{"compound": "AuPd6Fe2", "space_group": "Fmmm, #69", "system": "neutral Pd_Fe center, 27-atom cell, μ_i = μ_i(pure element)", "method": "r2SCAN", "E_f [eV]": 0.2}
{"compound": "Ga2AuPt", "space_group": "P-3m1, #164", "system": "neutral H_i center, 36-atom cell, μ_i = μ_i(pure element)", "method": "r²SCAN+SOC", "remark": "doubtful: it includes the strain energy of another functional's geometry", "E_f [eV]": 0.8}
{"compound": "Cu4NaS4", "space_group": "P-3m1, #164", "system": "neutral S_Cu center (3-fold site), 36-atom cell, μ_i = μ_i(pure element)", "method": "r2SCAN", "E_f [eV]": 2.3}
{"compound": "Pb2AlLiO6", "space_group": "R3, #146", "system": "neutral Vac_Pb center (site 1 of 2), 40-atom cell, μ_i = μ_i(pure element)", "method": "LAK", "remark": "doubtful: it includes the strain energy of another functional's geometry", "E_f [eV]": 8.4}
{"compound": "SrIn5", "space_group": "P6/mmm", "system": "neutral O interstitial, 36-atom cell, Sr-rich", "method": "SevenNet-l3i5 (machine-learned potential)", "E_f [eV]": -2.8}
{"compound": "Bi2Pd", "space_group": "Pa-3", "system": "neutral Bi vacancy, 24-atom cell, Bi-rich", "method": "HSE06", "remark": "doubtful: it includes the strain energy of another functional's geometry", "E_f [eV]": 1.6}
{"compound": "Ba2Ru3O10", "space_group": "P-1", "system": "neutral O vacancy (site 2 of 4), 30-atom cell, from the pure elements", "method": "SevenNet-l3i5 (machine-learned potential)", "E_f [eV]": 0.9}
{"compound": "ordered ZnS0.375Se0.625", "space_group": "R3m, #160", "system": "neutral Vac_S center (site 1 of 3), 48-atom cell, μ_i = μ_i(pure element)", "method": "MACE-MPA-0 (machine-learned potential)", "E_f [eV]": 3.6}